Formula, Space group, Functional, Longitudinal speed of sound in a polycrystal [km/s], Transverse speed of sound in a polycrystal [km/s], Elastic Debye temperature [K]
Al₅P₂Sb₂As, P1, PET-MAD-S 1.6 (machine-learned potential), 5.665, 3.245, 370.7
Al₄P₃N, P4̄3m, PET-MAD-S 1.6 (machine-learned potential), 8.548, 4.936, 628.9